Simulation summary

Ti<sub>6</sub>CN<sub>2</sub> (P-31m) by HLE17 → D(E) averaged from about 0.4 eV below to about 0.4 eV above E<sub>F</sub> 0.812 states/eV per atom, spin polarisation near the Fermi level -18.42 %, largest single-site spin moment (m<sub>max</sub>) 0.332 μB
Ru<sub>2</sub>Ge (Pnma) by HSE06 hybrid DFT (remark: doubtful: it includes the strain energy of another functional's geometry) → formation energy from the elements -0.20 eV/atom